With scalar-relativistic LDA, we obtain for the Ni + Tc system (two neutral atoms in free space) (spin-polarized (unrestricted), lowest state found) (remark: unlike r2SCAN's) a difference between the numbers of majority- and minority-spin electrons at 0.6 Å of 1, a difference between the numbers of majority- and minority-spin electrons at 0.9 Å of 1, a difference between the numbers of majority- and minority-spin electrons at 1 Å of 1 and a difference between the numbers of majority- and minority-spin electrons at 1.3 Å of 1.
Calculations on a free-standing (111) film of 5 cation layers cut from monoclinic (P21/c) ZrO2 (with 1 NH3 taken up on each face per 49 Å² cell) with r²SCAN+rVV10 (remark: not checked against measurements) yield a mean nearest-neighbor cation–anion distance in cation layer 1 from the surface (two-face average) of 2.131 Å, a mean nearest-neighbor cation–anion distance in cation layer 2 from the surface (two-face average) of 2.139 Å and a mean nearest-neighbor cation–anion distance in cation layer 3 from the surface (two-face average) of 2.141 Å.
Calculations on the reaction Ru(PhEt)(Et-chd) → Ru(PhEt)* + Et-chd* (Ru(PhEt)(Et-chd) = (1-ethyl-1,4-cyclohexadiene)(ethylbenzene)ruthenium) on clean W(110) surface (in-plane cell area 1.13 nm²) with r²SCAN+rVV10 (remark: this method missed its lab check on barriers; crowded by its periodic images; from a constrained structure, not a true saddle; the adsorbed molecule has a nearly broken bond) yield a reaction barrier from the adsorbed state of 0.82 eV.
With RPBE on rescaled rev-vdW-DF2 geometries, we obtain for atomic P on the Al(111) surface (2.0 P atoms/nm², most stable site) (remark: the same calculation in rev-vdW-DF2 missed its lab check on pure metals) a phosphorus adsorption energy ΔE_ads referenced to PH3(g) − 3/2 H2(g) (negative values are exothermic) of -0.69 eV.
With B2GP-PLYP-D3(BJ)//ωB97X-D3(BJ), we obtain for the gas-phase dissociative ionization e⁻ + Hmmp → CH3OCH2C(CH3)OH + CH3⁺ + 2 e⁻ (parent molecule: 1-methoxy-2-methyl-2-propanol) (remark: this method's mean absolute error is over its lab check's limit) a thermodynamic threshold (T = 0 K) of 13.30 eV.
Calculations on AlH(CH3)(ads) → Al(CH3)(ads) + H(ads) on Al-terminated γ-TiAl(110) with harmonic transition-state theory on optB88-vdW//rev-vdW-DF2 (remark: the same calculation in rev-vdW-DF2 missed its lab check on barriers; no saddle, as the path falls straight to the products) yield a log10 of the forward rate coefficient in s⁻¹ at 200 °C of 12.3, a log10 of the forward rate coefficient in s⁻¹ at 300 °C of 12.4, a log10 of the forward rate coefficient in s⁻¹ at 400 °C of 12.5 and a log10(k_rev/s⁻¹) at 300 °C, per site at unit coverages of 7.6.
Calculations on a Zn atom (with a share of the trapped electrons; neighbours O at 2.00, 2.00 and 2.18 Å; nearest metal Zn at 2.41 Å; 2.6 Å from the defect) at interstitial H (charge -1; as a hydroxyl; nearest metals Zn at 2.5 Å, Zn at 2.5 Å, Zn at 2.6 Å, Zn at 2.6 Å and Zn at 3.1 Å) in amorphous Ga-Zn oxide (Ga:Zn = 1:5) with HSE06 ΔSCF on r²SCAN geometries (remark: not checked against measurements; a learned potential made the glass; metals trap two of the electrons, and in HSE06 such forms are almost never as stable as charge +1; includes a lasting rearrangement of the glass; without the cell's charged background, about 0.2 eV higher per unit of positive charge) yield an EB(Zn 2p) − ⟨EB(Zn 2p, defect-free film)⟩ of -0.45 eV.
Calculations on the gas-phase reaction Y(OiPr)3 → Y(OH)(OiPr)2 + propene with r²SCAN-D4//PBE0-D3(BJ) (remark: not checked against measurements) yield an enthalpy of reaction at 298 K of 67.8 kJ/mol.
Calculations on gaseous W(CO)4(NCMe) (name: (acetonitrile)tetracarbonyltungsten) with binary-encounter-Bethe (BEB) theory on Hartree-Fock orbitals with an ωB97M-V threshold (remark: not checked against measurements; its ionization threshold is unsure; Hartree-Fock's electronic state may differ from DFT's) yield a ⟨σ_ion v⟩ for Maxwellian electrons at kT_e = 2 eV of 2e-15 m³/s, a ⟨σ_ion v⟩ for Maxwellian electrons at kT_e = 3 eV of 9.3e-15 m³/s, a ⟨σ_ion v⟩ for Maxwellian electrons at kT_e = 5 eV of 4e-14 m³/s and a ⟨σ_ion v⟩ for Maxwellian electrons at kT_e = 10 eV of 1.7e-13 m³/s.
With r²SCAN+rVV10, we obtain for lanthanum-doped wurtzite AlN (16.7% of cation sites) ((0001) film with εxx = εyy = -1% in the film plane, one Al40La8N48 SQS supercell, all dipoles reversed together via the layered hexagonal structure) (remark: this method missed its lab check; real films switch at far lower fields) an intrinsic coercive field from max. dE/dP along the path, forward switching of 47.2 MV/cm and an Ec,int from the path's maximum slope, backward direction of 46.7 MV/cm.
With scalar-relativistic r²SCAN, we obtain for an isolated pair of neutral H and Cs atoms (lowest electronic state found) a highest occupied molecular orbital (HOMO) energy at r = 0.25 Å of -2.60 eV, a highest occupied molecular orbital (HOMO) energy at r = 0.3 Å of -2.37 eV, a highest occupied molecular orbital (HOMO) energy at r = 0.35 Å of -2.37 eV, a highest occupied molecular orbital (HOMO) energy at r = 0.4 Å of -2.23 eV, a highest occupied molecular orbital (HOMO) energy at r = 0.45 Å of -2.83 eV and a highest occupied molecular orbital (HOMO) energy at r = 0.5 Å of -2.96 eV.
Calculations on the etch step (*O)3SiCl + HF(g) + H2O(g) → (*O)2SiClF + *OH + H2O(g) (HF breaking the Si-O back bond, with H2O as the proton's relay) on α-cristobalite SiO2(101) with 4.9 single silanols per nm² (1.63 nm² cell) with HSE06-D3(BJ)//r²SCAN+rVV10 with a CCSD(T) cluster correction (remark: r2SCAN+rVV10 missed its lab check on barriers; a better way to the gas may need less; a higher saddle may lie on the way; a lower path may exist) yield an overall Ea (max. rise from any state to a later one, incl. desorption) of 1.74 eV.
With LDA, we obtain for vacancy-compensated Bi-doped Pca2₁ Hf0.5Zr0.5O2, Bi on 18.8% of cation sites and vacancies on 4.69% of O sites (fully relaxed, one Hf13Zr13Bi6O61 special quasirandom structure (SQS), single-domain, x_1 along the long axis and x_3 along P, with P referenced to fluorite) (remark: not checked against measurements; the polar phase is strongly distorted) a stiffness tensor element c11 of 337 GPa, a stiffness tensor element c22 of 318 GPa, a stiffness tensor element c33 of 330 GPa, a stiffness tensor element c23 of 128 GPa, a stiffness tensor element c13 of 117 GPa and a stiffness tensor element c12 of 144 GPa.
With detailed balance with unit sticking on r²SCAN+rVV10//rev-vdW-DF2, we obtain for MoCp(CO)2(NO) adsorbed on Mo(110) (remark: the same calculation in rev-vdW-DF2 missed its lab check on binding energies; some starts fell apart, so it may be short-lived) a log10 of the desorption rate constant in s⁻¹ at 200 °C of -51.5, a log10 of the desorption rate constant in s⁻¹ at 300 °C of -38.9 and a log10 of the desorption rate constant in s⁻¹ at 400 °C of -30.0.
Calculations on the gas-phase reaction SiMe(NMe2)3 → Si(NMe2)3 + Me with a collision-limit estimate on ωB97M(2)//PBE0-D3(BJ) (remark: not checked against measurements) yield a common logarithm of an upper bound on the high-pressure-limit rate constant in s⁻¹ at 200 °C of -24.1, a common logarithm of an upper bound on the high-pressure-limit rate constant in s⁻¹ at 300 °C of -16.5 and a common logarithm of an upper bound on the high-pressure-limit rate constant in s⁻¹ at 400 °C of -11.2.
With transition-state theory on r²SCAN+rVV10, we obtain for tetrakis(dimethylamido)hafnium adsorbed on a full inhibitor layer of acetic acid (bound by AcOH + NH2* → C2H3O2* + NH3; 4.3 per nm²) on amorphous Si3N4 with 4.3 NH2 and 4.3 NH per nm² (1.16 nm² cell) (remark: not checked against measurements; one patch of a glass that a learned potential made; the slab has a lower form; with estimated vibrations) an Arrhenius activation energy for molecular desorption (250 °C) of 0.76 eV, a log10 of the prefactor of molecular desorption in s⁻¹ at 250 °C of 19.1, a lg(k_des/s⁻¹), molecular desorption, T = 150 °C of 10.0, a lg(k_des/s⁻¹), molecular desorption, T = 250 °C of 11.8 and a lg(k_des/s⁻¹), molecular desorption, T = 350 °C of 12.9.